Computed values

* orthorhombic Y₄PtS₂ (Cmcm), (011)-oriented surface, outermost layer Y (out of YS), subsurface S (out of YS) and Y: r2SCAN outer atoms move out from slab middle (Y) -0.30 Å
* orthorhombic Ba₂ZnS₃ (Pnma), (101)-oriented surface, outermost layer half a layer of Zn, subsurface 2 S: r2SCAN+rVV10 outer atoms move out from slab middle (Zn) -0.51 Å
* orthorhombic YPdZn (Pnma), (100)-oriented surface, outermost layer Y, subsurface Zn: r2SCAN outer atoms move out from slab middle (Y) -0.17 Å
* orthorhombic Ca₃Ir₃Zn (Cmcm), (100)-oriented surface, outermost layer Ca₃Ir₃Zn, subsurface Ca₃Ir₃Zn: r2SCAN outer atoms move out from slab middle (Ca) 0.05 Å, outer atoms move out from slab middle (Zn) -0.10 Å